Task: estimate the DFT-PBEsol result for CuAgAl2S4 (space group I-4).
Answer: bulk modulus K 83 GPa

Q: What does DFT-PBEsol give for Hf3GeO8 (space group Immm)?
A: The bulk modulus K is 224 GPa.

Q: What does SevenNet-0 (machine-learned potential) give for tantalum tungsten molybdenum phosphide (TaWMoP3) (space group P3m1)?
A: The bulk modulus K is 221 GPa.

Task: estimate the DFT-PBEsol result for V3W intermetallic (space group Fm-3m).
Answer: bulk modulus K 229 GPa